non-crystalline Ga-Zn oxide of metal composition Ga:Zn = 1:2, O atom (neighbours Ga at 1.84 Å (which has 4 O), Zn at 1.89 Å (4 O), Ga at 1.90 Å (4 O); 2.04 Å from the defect) at an O vacancy (charge +2; the missing O was bonded to 1 Ga and 2 Zn; nearest metals Zn at 1.9 Å, Ga at 2.2 Å, Zn at 2.6 Å, Ga at 3.2 Å and Ga at 3.9 Å) by r2SCAN with half a core hole (remark: such values missed their lab check; a learned potential made the glass; includes a lasting rearrangement of the glass) -> O K-edge absorption onset shift relative to the same atom without the defect 0.79 eV, change in oxygen K-edge X-ray absorption centroid energy from that of the same atom without the defect 0.10 eV
wurtzite GaN, Ca substituting for Ga complexed with a Be interstitial defect, in the q = +1 charge state by r2SCAN (remark: such values missed their lab check, which had only other elements) -> ΔEB(Ga 2p) relative to the perfect crystal (initial state, mean of 2 atoms 2.0 Å from the defect centre) 0.97 eV, initial-state Ga 2p BE shift vs. pristine bulk (one atom, 2.2 Å from defect center) 0.63 eV, ΔEB(Ga 2p) relative to the perfect crystal (initial state, mean of 2 atoms 3.8 Å from the defect centre) 0.77 eV, initial-state Ga 2p BE shift vs. pristine bulk (one atom, 3.9 Å from defect center) 1.13 eV